1. Ca₃N₂ (calcium nitride) (P3̄m1), (101̄1) slab, 17.8 Å thick layer: r2SCAN valence band maximum below the vacuum level 2.47 eV
2. ordered In₀.₅Al₀.₅P₀.₅Sb₀.₅ (P3m1), (112̄0) slab, 6.4 Å thick layer: LAK valence band maximum below the vacuum level 5.35 eV
3. HfSnS4 (Pmc21), sheet, 2 layers: rVV10 valence band maximum below the vacuum level 6.72 eV
4. AgTlS (silver thallium sulfide) (Pnma), (010) slab, 6.5 Å thick layer: LDA valence band maximum below the vacuum level 5.15 eV
5. Bi₂Sb₄SeTe₈, sheet: SG4 (remark: doubtful) valence band maximum below the vacuum level 4.96 eV
6. ClKORb₂ (Cmcm), (100) slab, 4.1 Å thick layer: r2SCAN+D4 valence band maximum below the vacuum level 1.82 eV
7. RbCrVCl6 (P312), (11-20) surface, 12.4 Å film: r2SCAN+rVV10 valence band maximum below the vacuum level 5.36 eV
8. BaSrMgAs₂ (barium strontium magnesium arsenide) (Cmc2₁), (110) slab, 13.1 Å thick layer: r2SCAN valence band maximum below the vacuum level 2.86 eV
9. ordered Cd₀.₄Hg₀.₆S₀.₆Se₀.₄ (Imm2), (010) slab, 4.2 Å thick layer: SOGGA valence band maximum below the vacuum level 5.49 eV
10. delta-GaSe (P63mc), sheet, 2 layers: r2SCAN+D3(BJ) valence band maximum below the vacuum level 5.71 eV; vs experiment: GaSe (phase not stated): ionisation energy 5.4 eV
11. RbLaS₂ (rubidium lanthanum sulfide) (R3̄m), (112̄0) slab, 8.5 Å thick layer: r2SCAN+D4 valence band maximum below the vacuum level 4.55 eV
12. AgAsLi₂S₄ (I4̄2m), (100) slab, 11.1 Å thick layer: r2SCAN+rVV10 valence band maximum below the vacuum level 6.11 eV
13. SbScSe₂Te, S_Te (next to 3 Sb) in a sheet, 1/6 substitution: HSE12s (remark: doubtful) valence band maximum below the vacuum level 5.27 eV
14. BrCl₅PtTl₂ (I4mm), (100) slab, 13.8 Å thick layer: BEEF-vdW valence band maximum below the vacuum level 7.14 eV
15. Al2WO6 (P-31m), (11-20) surface, 7.2 Å film: PBEsol (remark: doubtful: the cell's symmetry or starting geometry may have kept it from a lower structure) valence band maximum below the vacuum level 7.13 eV
16. AlAs₄BGa₂ (R3m), (112̄0) slab, 9.6 Å thick layer: sX-LDA valence band maximum below the vacuum level 5.48 eV
17. Sr₃In₂P₄ (strontium indium phosphide) (Pnnm), (001) slab, 8.6 Å thick layer: PBEsol valence band maximum below the vacuum level 3.94 eV
18. Cd₃Se₂Te (Fdd2), (010) slab, 6.6 Å thick layer: PBEsol valence band maximum below the vacuum level 5.53 eV
19. ClHOSr (P6₃mc), (112̄0) slab, 4.1 Å thick layer: HISS valence band maximum below the vacuum level 7.97 eV
20. KTlAu2Te2 (P-3m1), (11-20) surface, 11.6 Å film: PBEsol valence band maximum below the vacuum level 4.47 eV
21. Fr2SnI4 (I4/mmm), (100) surface, 15.3 Å film: HISS valence band maximum below the vacuum level 5.26 eV
22. α-Cl₄Th, (001) slab, 12.8 Å thick layer: r2SCAN+SOC valence band maximum below the vacuum level 8.69 eV
23. ordered Cs₀.₇₅Na₀.₂₅Te (Immm), (010) slab, 6.5 Å thick layer: HSE06 valence band maximum below the vacuum level 3.38 eV
24. Cs₂RbScF₆ (cesium rubidium scandium fluoride) (Fm3̄m), (110) slab, 13.2 Å thick layer: r2SCAN+SOC valence band maximum below the vacuum level 7.40 eV
25. Hf2Pt3S7Se3 (Cm), sheet, 2 layers: HSE06+D3(BJ) (remark: doubtful) valence band maximum below the vacuum level 5.95 eV
26. Rb2CuCl2Br2 (Cmce), (001) surface, 3.6 Å film: r2SCAN valence band maximum below the vacuum level 6.02 eV
27. PbBi2Po4 (R-3m), sheet, 2 layers: SCAN+rVV10 valence band maximum below the vacuum level 4.84 eV
28. BiFS, O_S in a sheet, 25% O-doped: r2SCAN (remark: doubtful) valence band maximum below the vacuum level 7.22 eV
29. ISY, Se_S in a sheet, 1/12 substitution: HSEsol valence band maximum below the vacuum level 7.29 eV
30. Cs₃AuO (cesium gold oxide) (P6₃/mmc), (101̄0) slab, 6.7 Å thick layer: vdW-DF3-opt1 valence band maximum below the vacuum level 3.17 eV
31. ordered W₀.₄Mo₀.₆S₂ (Cm), sheet, 2 ML: r2SCAN+D3(BJ) (remark: doubtful) valence band maximum below the vacuum level 5.60 eV
32. BaPb₄Se₅ (barium lead selenide) (Immm), (010) slab, 9.3 Å thick layer: HSE06 valence band maximum below the vacuum level 4.75 eV